Computed values

compound & space group & system & theory & remark & (+1/0) charge transition level above the VBM at +2% biaxial strain in the (001) plane [eV] \\
\hline
4H-SiC & P6_3mc, #186 & boron-germanium pair (B_C–Ge_Si), most stable geometry for each charge state & hybrid DFT (HSE06) & the spin is unsure; a charge isn't stable at this strain; not checked against measurements & -0.022 \\